Simulation summary

With DFT (r2SCAN), we obtain for Sn diffusion along the coincidence interface of Cu(111) with bcc Ta(110) (matched at 14:10 surface cells, rotated by 10.2°, Ta strained by 3.1% and -2.7%) (remark: this method missed its lab check; an idealized interface; may depend on the cell's width) a migration barrier of the pair of substitutional Sn and a vacancy on Cu sites (along [-101]) of 1.36 eV and a migration barrier of the pair of substitutional Sn and a vacancy on Cu sites (along [1-21]) of 1.36 eV.

Calculations on Sn hopping along the coincidence-site interface of Cu(111) with Si-terminated cubic 3C-SiC(111) (matched at 13:9 surface cells, rotated by 13.9°, SiC strained by -1.4% and -1.4%) with RPBE (remark: the same calculation in r2SCAN missed its lab check; an idealized interface) yield a migration barrier of the pair of substitutional Sn and a vacancy on Cu sites (along [-101]) of 0.91 eV and a migration barrier of the pair of substitutional Sn and a vacancy on Cu sites (along [1-21]) of 0.91 eV.